First-principles data

[HSE06] Ta2VC3 (P-3m1): near-Fermi-level density of states (DOS, window half-width ≈ 0.2 eV) = 0.289 states/eV per atom, Hill-averaged shear modulus GH = 236.0 GPa, E_VRH = 575.2 GPa, stiffness matrix element C11 = 643.1 GPa, stiffness matrix element C12 = 167.0 GPa, stiffness matrix element C13 = 210.9 GPa
[Hartree-Fock] LaCu4In (F-43m), +1% biaxial strain parallel to (001): calculated bandgap energy = 3.64 eV
[r²SCAN] SrMg3Cd2 (P6/mmm): mass density = 4.084 g/cc, mean distance to the closest neighbouring atom = 3.085 angstrom, lattice parameter a = 6.112 angstrom, unit-cell parameter c = 4.843 angstrom, Cd-site bond length averaged over the 6 nearest neighbours = 2.996 angstrom
[PBEsol] AlLa2Y (P4mm): stiffness matrix element C13 = 32.04 GPa, stiffness matrix element C33 = 39.51 GPa, stiffness matrix element C44 = 36.52 GPa, intraband plasma frequency ωp (isotropic average) = 3.483 eV, Drude plasma frequency for light polarized in the basal plane = 3.833 eV, ωp ∥ c = 2.647 eV
[HSE06] Pb2AlNbO6 (Pmm2): calculated bandgap energy = 2.83 eV
[PET-OMat-S (machine-learned potential)] Pt3In (Cmmm): ΔHf = -0.29 eV atom⁻¹
[PBEsol] MnAlH6 (R-3): average volume per atom = 7.0 Å^3/atom
[MACE-MPA-0 (machine-learned potential)] ScGa3Al2 (P-3m1) (remark: doubtful: it relaxed to a cell whose proportions differ from the given one's by over 8%): stiffness matrix element C44 = 18.96 GPa, polycrystalline Poisson's ratio ν (Hill average) = 0.383, aggregate compressional wave velocity VP = 4.366 km/s, vt (polycrystal) = 1.900 km/s, Debye temperature ΘD from the average sound velocity = 245.6 K
[PBEsol] Na2SiTeO6 (R3) (remark: without LO-TO splitting): highest-frequency Γ mode without LO–TO splitting = 716 cm-1
[LDA] SrCaO2 (I4_1/amd): mean clamped-ion dielectric constant = 3.875, long-wavelength index of refraction (isotropic average) = 1.968, extraordinary minus ordinary refractive index = 0.001
[HSE06] Ta6PtAg (Pm-3) (remark: doubtful: it includes the strain energy of another functional's geometry): ΔHf = -0.12 eV atom⁻¹
[PBEsol] Sr2AgAuO4 (C2/m), (100) in-plane biaxial strain of +1%, no out-of-plane cell relaxation: calculated minimum direct band gap = 0.936 eV
[rSCAN] Ba2ZrPdO6 (Fm-3m): average volume per atom = 13.7 Å^3/atom
[PBEsol] Ba2MnCo3Sb4 (C222): average distance from Mn to its 4 nearest neighbors = 2.581 angstrom
[SOGGA] V3InO6 (R3): average volume per atom = 10.4 Å^3/atom
[WC] Pb2TiZrO6 (P4mm): calculated minimum direct band gap = 2.174 eV
[r²SCAN] GaAl2N3 (P-3m1) (remark: doubtful: two programs disagree under PBEsol): κL perpendicular to c at 300 K = 23.28 W/(m·K)
[PET-OMat-S+D3(BJ) (machine-learned potential)] Cd2Zn2S3Se (R3m): average volume per atom = 23.1 Å^3/atom
[SCAN] Ti4WRu3 (I4/mmm): average volume per atom = 14.6 Å^3/atom
[PBEsol] MgZn3Te4 (P-4m2): low-frequency dielectric constant = 10.6
[PET-OMat-S (machine-learned potential)] GeSi8C (R3m) (remark: without LO-TO splitting): highest-frequency Γ mode without LO–TO splitting = 728 cm-1
[optPBE-vdW] AlSnSbTe4 (R3m): average volume per atom = 32.0 Å^3/atom
[HSE12s] Cu3AsSe3S (R3m), at a pressure of 4 GPa: average volume per atom = 19.8 Å^3/atom
[PBEsol] CsAuCaTe2 (Cmme): average volume per atom = 38.0 Å^3/atom